DFT (r2SCAN) predicts that tetragonal Ca1 La1 Sr1 (P4/nmm, tetragonal) has a Drude plasma energy ħΩ_p of 1.87 eV, a root-mean-square Fermi velocity of 2.32 ×10⁵ m/s, an interconnect figure of merit ρλ of 35.7 ×10⁻¹⁶ Ω m², a plasma frequency along the direction where it is lowest of 1.86 eV, a largest principal value of ωp of 1.88 eV and a product of bulk resistivity and mean free path (ρ0λ) along the optimal axis of 35.5 ×10⁻¹⁶ Ω m².
DFT (r2SCAN) gives tetragonal Ag1 Zn1 Zr4 (P4/mmm, tetragonal) a ρλ product along the least favorable axis of 21.7 ×10⁻¹⁶ Ω m².
r2SCAN + spin-orbit coupling gives monoclinic Cl1 Ga1 (C2/m, monoclinic) a spin splitting of the valence band of 0.00 meV, a coefficient α of the SOC-induced valence-band spin splitting of 0.00 eV Å, a magnitude of the conduction-band spin splitting of 0.00 meV and a linear spin-splitting coefficient of the conduction band of 0.00 eV Å.
r2SCAN+rVV10 gives monoclinic C13H11CuNO4 (Cc, monoclinic) a magnitude of CQ(Cu) of 36.1 MHz and a highest ν_NQR(Cu) of 18.4 MHz.
DFT (r2SCAN) gives orthorhombic Ir1 Pt1 Ru1 V1 (Pmmm, orthorhombic) (remark: metallic, and in good metals electrons carry most of the heat) a bulk modulus divided by modulus of rigidity of 1.56, a longitudinal sound velocity of 6.02 km s⁻¹, a transverse acoustic velocity of 3.54 km s⁻¹, an average acoustic velocity of 3.92 km s⁻¹, a Debye temperature (ΘD) of 486 K and a κL,min of 1.3 W/(m·K).
DFT (r2SCAN) gives orthorhombic Ag2 Mg3 Rh2 (Cmmm, orthorhombic) an absorption cross section per unit volume of a small sphere in water from 400 to 700 nm of 24 μm²/μm³ and an absorption cross section per unit volume of a small sphere in water from 700 to 1350 nm of 4.6 μm²/μm³.
DFT (r2SCAN) gives monoclinic In8 Sn2 Zn1 (C2/m, monoclinic) a ρλ product along the least favorable axis of 11.2 ×10⁻¹⁶ Ω m².
r2SCAN shifted to the HSE06 gap gives monoclinic As2 Ba1 O8 Zr1 (C2/m, monoclinic) an index of refraction for b-polarized light (589 nm) of 1.73, an index of refraction at 14° to the a-axis for a wavelength of 589 nm of 1.75 and a refractive index (589 nm, 18° from c) of 1.78.